Simulation summary

Within ωB97M-V//ωB97X-D3(BJ), the gas-phase dissociation SnH3Me⁻ → SnH2Me⁻ + H (remark: not checked against measurements; the ion is at best metastable) is found to have a fragmentation energy at 0 K of 0.89 eV.
An N atom (in C6H18N3Sn; bonded to 2 C and Sn; one of 3 alike) of the adsorbed product of the step Si-H* + Sn(NMe2)4 → Si-Sn(NMe2)3* + HNMe2 on silicon (100) surface in the 2×1 reconstruction with one hydrogen atom bonded to each dimer atom (adsorbed at an areal density of 0.85/nm²) was studied in PBEsol ΔSCF on r2SCAN+rVV10 geometries (remark: its lab check passed, but had no case like this; the product may have lower forms), where its binding energy Eb of the nitrogen 1s level with respect to the vacuum level of the surface without adsorbates (calibrated to one measured line) equals 402.22 eV.
GaN (wurtzite), Ca content 4.17% and Ta content 2.08% of cation sites (unstressed, one Ga45Ca2TaN48 SQS, uniform polarity inversion across the flat-layer hexagonal state) was studied in r²SCAN (remark: not checked against measurements), where its ΔEsw (switching barrier) equals 432.5 meV per formula unit, its energy difference between the reversed and initial states at fixed dopant positions equals 0.7 meV per formula unit and its c-axis spontaneous polarization, half the polarization change on switching equals 130.3 μC cm⁻².
Within r2SCAN+rVV10, hexane adsorbed on bare Cu(111) (coverage 0.67 per nm², intact) is found to have a distortion energy of the surface on adsorption of 0.00 eV, an adsorbate distortion energy of 0.01 eV, an interaction energy of the deformed adsorbate and surface of -0.78 eV and a nonlocal dispersion contribution to the adsorption energy of -0.50 eV.
loss of one F atom from adsorbed SiH2F to the surface, forming SiH2* and F*, on Si-terminated NiSi2(111) was studied in rev-vdW-DF2, where its d(F–Si) at the transition state for the bond being cleaved equals 1.79 Å, its ν‡ (magnitude of the imaginary frequency, fixed slab) equals 144 cm^-1, its net atomic Bader charges summed over the adsorbate in the transition state equals -0.14 e and its zero-point energy correction to the forward activation energy equals -0.02 eV.
Within r2SCAN+rVV10, the reaction OMe* + H* → MeOH (ligand's removal by adsorbed hydrogen; following MeOH → OMe* + H*) on bare Rh(111) facet (0.99 nm² simulation cell) (remark: not checked against measurements; r2SCAN+rVV10's magnetism here may be an artefact) is found to have a ΔE_rxn (separated products) of 1.02 eV, a reaction energy with products still adsorbed of 0.21 eV and an energy required to desorb the gaseous product of 0.81 eV.
C on O's site in monoclinic HfO2 [P21/c] (on the O site with 4 Hf neighbours at a mean 2.20 Å, net spin 1 μB at charge +1 and 0 μB at charge 0, in a metastable form at charge +1) was studied in HSE (remark: one charge is never the lowest (negative U); the host also self-traps holes; such values missed their lab check), where its emission FWHM at 0 K for hole capture in charge state 0 equals 0.53 eV.
The reaction Si-H + HF → Si-F + H2 of one molecule with one Si-H bond in amorphous hydrogenated silicon with 10 at.% hydrogen content (simulated as H12Si108) (at one 1.5 Å bond picked as typical, with the attacked Si bonded to H at 1.50, Si at 2.30, Si at 2.30 and Si at 2.36 Å, and the leaving H to 1 Si, at the transition state) was studied in r2SCAN+rVV10 (remark: a learned potential made the glass), where its net charge on the attacked Si by Bader partitioning equals 0.42 e, its leaving H Bader charge equals -0.45 e, its Bader charge on the F atom of the molecule equals -0.77 e and its atoms-in-molecules (AIM) net charge of the transferred hydrogen equals 0.41 e.
Within r2SCAN + Landauer transport, the bcc Mo(110)/F/bcc Mo(110) junction with 12.5 F atoms per nm² (lower layer first, close-packed rows parallel) (remark: this method missed its lab check on sharp joins of pure metals; an idealized interface; a lower structure may exist) is found to have an areal resistance of 1.35 fΩ m², a mean electron reflectance of 60.9 % and a ballistic Landauer conductance per unit area of 0.4525 ×10¹⁵ S/m².
The recoil ejection of N from the surface of rearranged form of bare β-Si3N4(0001) (kick 50° from the outward normal at a random open azimuth to the N atom, which has 2 N-Si bonds to the surface and is outermost, 1.50 nm² cell at 0 K, one trajectory after a recoil of 10.76 eV) was studied in r2SCAN molecular dynamics, where its maximum restoring force F_max on N equals 5.37 eV/Å, its vertical distance risen by N at the point of strongest force equals 0.80 Å, its ejection angle from the surface normal as the N clears the surface equals 69 °, its kinetic energy of N parallel to the surface at the moment of escape equals 1.47 eV, its Ek(slab) when the N gets clear of the surface equals 0.77 eV and its largest displacement of any substrate atom when the nitrogen atom breaks free of the surface equals 0.66 Å.
polar orthorhombic (Pca21) ZrO2 with La on 6.25% of the cation sites and Ta on 6.25% of the cation sites (stress-free, one quasi-random Zr28La2Ta2O64 cell, uniform polarization reversal with oxygen crossing the cation planes, through Pbcm) was studied in r2SCAN+rVV10 (remark: this method missed its lab check; real films switch at far lower fields), where its intrinsic coercive field from the maximum slope of the switching path, forward equals 13.5 MV/cm and its intrinsic switching field from the maximum slope of the energy path, backward equals 13.3 MV/cm.
The v_Zr-H_i complex in ordered Hf0.5Zr0.5O2 [Pc] (polar orthorhombic phase, Hf and Zr in alternate (001) planes, charge -1, C1 symmetry, local vibrational mode: the 2nd highest of 3, a bend or wag of H across its bond to O) was studied in PBEsol at r2SCAN's lattice, where its ω_harm equals 1001 cm^-1.
Within one-shot HSE06 on r2SCAN+rVV10 orbitals and geometries, a free-standing (001) film of 6 cation layers cut from polar orthorhombic (Pca21) ZrO2 (polar axis c, at -3% biaxial strain, bare, faces named by its polarization as cut) (remark: not checked against measurements; the film left that phase as it relaxed, and what it became depends on the search; the k-mesh can miss a band edge) is found to have an ionisation energy of the positively polarised face of 8.56 eV, an ionisation potential at the negatively polarised face of 8.56 eV, a depth of the conduction band minimum below the vacuum level of the positive polar face of 3.27 eV, an electron affinity (negative polarization face) of 3.27 eV and a computed Eg (counting any surface states) of 5.29 eV.
Within r2SCAN + T-matrix and Boltzmann transport, the point defect Re_Ga in GaAs (charge state 0, 1×10²⁰ defects per cm³) (remark: this method missed its lab check) is found to have a reduction in lattice thermal conductivity at 300 K of 30 % and an increase in thermal resistivity at 300 K of 9.9 m K/kW.
Within r2SCAN+rVV10, a shorted parallel-plate capacitor made of (0001)-oriented WZ Al0.75Y0.25N and (111)-oriented, silicon-terminated CoSi2 electrodes (8 cation planes thick, ordered alloy with zigzag chains of the rarer cation, fluorite-type CoSi2 strained to fit the film, abrupt single-domain model, at the interface that the polarization points away from) (remark: not checked against measurements; an electrode reconstructed) is found to have an areal density of N(film)–Si(electrode) contacts of 8.1 per nm², a minimum N(film)–Si(electrode) interatomic distance d_min of 1.76 Å, an average N(film)–Si(electrode) bond length of 1.82 Å, an areal density of N(film)–Co(electrode) contacts of 2.7 per nm², a minimum N(film)–Co(electrode) interatomic distance d_min of 2.19 Å and an average N(film)–Co(electrode) bond length of 2.19 Å.
Within PBE0-D3(BJ)//ωB97X-D3(BJ), the GeCl2 + H2O dissociation channel of the isolated GeCl2(OH2) molecule (remark: not checked against measurements) is found to have a ΔE_diss(0 K) of 0.55 eV.
An In atom (bonded to 6 O at 2.08 to 2.60 Å) in amorphous In-Ga-Zn-O (In:Ga:Zn = 2:1:1) (defect-free, melt-quenched sample 2) was studied in HSE06 on r2SCAN geometries (remark: such values missed their lab check, which had only other elements; a learned potential made the glass), where its ¹¹⁵In C_Q equals 109 MHz.
the gas-phase dissociative electron attachment e⁻ + TeOF → TeO⁻ + F was studied in ωB97M-V//ωB97X-D3(BJ) (remark: not checked against measurements), where its reaction threshold energy from thermochemistry at 0 K equals 1.95 eV.
Within ωB97M-V//ωB97X-D3(BJ), the gas-phase dissociation HfCl3(OEt)⁻ → HfCl2(OEt)⁻ + Cl (remark: not checked against measurements) is found to have a fragmentation energy at 0 K of 4.99 eV.
Within DD-RSH-CAM, the point defect Fe_i in MgO is found to have a d_min(Fe–O), q = +3 of 1.81 Å, a d_min(Fe–O), q = +2 of 1.81 Å, a d_min(Fe–O), q = +1 of 1.78 Å, a d_min(Fe–O), q = 0 of 1.79 Å and a d_min(Fe–O), q = -1 of 2.00 Å.
Within ωB97M-V//ωB97X-D3(BJ), the gas-phase dissociative electron attachment e⁻ + Ni(OH)(acac) → Ni(OH)⁻ + acac (acac: acetylacetonato) (remark: not checked against measurements; a ground state's spin is unsure) is found to have a reaction threshold energy from thermochemistry at 0 K of 3.15 eV.
Within transition-state theory with Eckart tunneling on r2SCAN-D4//ωB97X-D3(BJ), the gas-phase insertion SiH(N(CH3)2)3 + SiH2 → CH3N(CH3)Si(N(CH3)2)(SiH3)N(CH3)CH3 (remark: the same calculation in ωB97M-V missed its lab check on rates; in ωB97M-V at 300 °C it's limited by collisions, so only an upper bound; overstated, as the saddle lies below the reactants; may be far slower at low pressure) is found to have a log10 k_HPL at 100 °C (k in cm³/molecule/s) of -9.4, a log10 k_HPL at 200 °C (k in cm³/molecule/s) of -9.3, a log10 k_HPL at 300 °C (k in cm³/molecule/s) of -9.3 and a log10 k_HPL at 400 °C (k in cm³/molecule/s) of -9.2.
Within ωB97M-V//ωB97X-D3(BJ), gaseous TaF4(OSiMe3) (name: tetrafluoro(trimethylsiloxo)tantalum) is found to have a Ta 5d AO contribution to the excess-electron MO (optimized anion) of 63 %, a Ta 6s AO contribution to the excess-electron MO (optimized anion) of 14 %, a F 2p AO contribution to the excess-electron MO (optimized anion) of 9 %, an O 2p AO contribution to the excess-electron MO (optimized anion) of 4 %, an excess-electron orbital weight outside the occupied free-atom shells (relaxed anion) of 7 % and a root-mean-square (RMS) radius of the orbital occupied by the extra electron in the geometry-optimized anion of 1.6 Å.
CHF3 on unpassivated, bare Ti(0001) (coverage 0.84 × 10¹⁴ cm⁻², molecular state) was studied in rev-vdW-DF2 (remark: the same calculation in r2SCAN+rVV10 missed its lab check; the program warned about an electronic state), where its adsorption energy (negative if bound) equals -0.28 eV.